compound & space group & method & result \\
\hline
inverse spinel Cd2SnO4 & Imma & G0W0 from r2SCAN (with r2SCAN's spin-orbit coupling added) & calculated min. direct gap (G0W0, incl. SOC) 2.08 eV; calculated difference between the direct and fundamental band gaps (G0W0+SOC) 0.04 eV \\
PdF2 & Im-3m & r²SCAN & magnetic moment 0.0 μ_B/atom \\